DFT results

free-standing ZrO2 slab (parent phase: polar orthorhombic Pca21, orientation: (001), cation layers: 8), bulk P ∥ c, clean slab, +/− faces set by P as cut / r²SCAN+rVV10 (remark: not checked against measurements; the film left that phase as it relaxed, and what it became depends on the search; the k-mesh can miss a band edge) / IP of the P+ surface: 7.36 eV / ionisation energy at the polarisation's negative face: 7.40 eV / E_vac − E_CBM at the positive polar face: 3.44 eV / electron affinity E_vac − E_C on the side with negative bound polarization charge: 3.48 eV / computed energy band gap (counting any surface states): 3.92 eV